Calculated properties

When the (0001) surface plane of dhcp Co (P6$_3$/mmc) (4.0 Å film) is calculated with AM05, the total magnetic moment per atom is 1.64 μB per atom.

We ran PET-OMAD-S (machine-learned potential) on triclinic Ga$_7$As$_2$P$_2$Sb$_3$ (P1) and found that its V/N is 24.1 Å³ per atom.